Simulation summary

Crystal & Symmetry & Case & Functional & Remark & Result \\
\hline
NdCrO4 & I41/amd & - & r2SCAN meta-GGA & 4f moments left out; the magnetic order is undecided & magnetic moment per atom 0.2 μ_B/atom \\
CCr$_{2}$Ge$_{2}$Th & P4/mmm, #123 & (112) slab & r2SCAN+rVV10 & - & workfunction 4.0 eV \\
C$_{3}$Sb$_{4}$Sc$_{10}$ & I4/mmm, #139 & - & r2SCAN meta-GGA & - & theoretical density 4.89 g/cm3; energy relative to competing phases 0 meV/atom; E$_{coh}$ 5.25 eV/atom; D(E$_{F}$) 0.71 per eV per atom \\
As$_{3}$Ba$_{3}$OTa & Pnma, #62 & - & r2SCAN+rVV10 & - & formation energy from the elements -1.7 eV/atom \\
Cu$_{8}$Sn$_{4}$Sr$_{3}$ & P6$_{3}$mc, #186 & (10$\bar{1}$1) slab & r2SCAN meta-GGA & - & specific surface energy 0.8 J/m² \\
praseodymium stannate & Fd$\bar{3}$m, #227 & - & HSE06 (on a learned potential's structures, which DFT didn't relax again where its forces were small, with any size correction from that potential's own relaxations, and in HSE06's lattice) & - & HSE06 diffusion barrier for interstitial copper along the most favourable path 1.725 eV \\
HgSe$_{4}$SnTl$_{2}$ & I$\bar{4}$2m, #121 & - & r2SCAN+rVV10 & - & magnetic moment per atom 0.0 μ_B/atom \\
ordered ZnTe$_{0.25}$S$_{0.75}$ & Pmn2$_{1}$, #31 & - & r2SCAN+rVV10 & - & magnetic moment per atom 0.0 μ_B/atom \\
monoclinic hafnium(IV) oxide & - & Al interstitial & the study of a defect (r2SCAN, against HSE06's band edges) & - & defect formation energy at mid-gap under the most favorable growth conditions 0.09 eV; ΔE$_{f}$ of the interstitial (E$_{F}$ at mid-gap, μ of the pure element) -0.26 eV \\
thortveitite-type indium pyrosilicate & - & reaction: release_O2 & the RPA on a reaction (on r2SCAN's orbitals) & - & energy required to liberate one O$_{2}$ molecule at the RPA level 6.36 eV per molecule \\
Ba$_{3}$Nb$_{4}$O$_{13}$ & C2/c, #15 & (100) slab & r2SCAN meta-GGA & about 0.7 eV more on a face of like energy & electron affinity χ from a semilocal functional 1.59 eV; ionisation energy I at the semilocal level 6.27 eV \\
Li16Mn7HfTe8O48 & R3 & - & r2SCAN+U & - & rigidity modulus 114 GPa; elastic modulus 275 GPa \\
Nb$_{4}$O$_{32}$PbSr$_{23}$ & Cm, #8 & - & r2SCAN meta-GGA & - & theoretical density 4.94 g/cm3; energy relative to competing phases 96 meV/atom; E$_{coh}$ 5.59 eV/atom \\
NbTe$_{3}$ & Cmcm, #63 & - & vdW-DF-cx & - & computed band gap 0.0 eV \\
BaCu$_{2}$O$_{8}$V$_{2}$ & I$\bar{4}$2d, #122 & - & r2SCAN+U & - & magnetic moment per atom 0.0 μ_B/atom \\
Zr3GaO & Cmcm & (132) surface & DFT-LDA & - & workfunction 3.8 eV \\
Cd$_{2}$Te$_{3}$Zn & Imm2, #44 & - & r2SCAN meta-GGA & - & rigidity modulus 17 GPa; elastic modulus 45 GPa \\
hexagonal Bi2Ge2Te5 & P-3m1 & - & r2SCAN+rVV10 & - & V/N 31 Å³/atom \\
1T-hafnium(IV) telluride & - & - & r2SCAN+rVV10 & - & bulk modulus 27 GPa \\
Ba$_{5}$P$_{4}$ & Cmce, #64 & - & HSE06 hybrid DFT & - & computed minimum direct energy gap 1.76 eV; computed E$_{g}$ (with SOC) 1.54 eV \\
Ba$_{7}$BiO$_{32}$Sr$_{8}$ & P1, #1 & - & r2SCAN meta-GGA & - & theoretical density 5.24 g/cm3; energy relative to competing phases 75 meV/atom; E$_{coh}$ 4.51 eV/atom \\
FeSc$_{6}$Te$_{2}$ & P$\bar{6}$2m, #189 & - & r2SCAN meta-GGA & - & magnetic moment per atom 0.2 μ_B/atom \\
HgO$_{2}$Rb$_{2}$ & I4/mmm, #139 & - & an optimally tuned hybrid with spin-orbit coupling & - & computed band gap 4.5 eV \\
Bi$_{11}$O$_{48}$PSc$_{12}$ & C2, #5 & - & HSEsol & - & computed band gap 2.7 eV \\